Q: What does r²SCAN+rVV10 give for MnP-type RhAs?
A: The heat of formation is -0.53 eV atom⁻¹.